Ba3Ag2P4 (#12) was studied in hybrid DFT (HSE06), where its lowest Γ-point phonon frequency excluding acoustic modes (imaginary reported as negative) equals 20.01 cm^-1.
Ru3PtPdNi7 (#69) was studied in PET-OMat-S (machine-learned potential), where its lowest Γ-point phonon frequency excluding acoustic modes (imaginary reported as negative) equals 47.23 cm^-1.